{"formula": "Cs3Rb2US6", "sg": "C2/m", "xc": "r2SCAN+rVV10", "average Bader charge of Cs [e]": 0.80, "average Bader charge of Rb [e]": 0.81, "average Bader charge of U [e]": 2.21, "average Bader charge of S [e]": -1.04}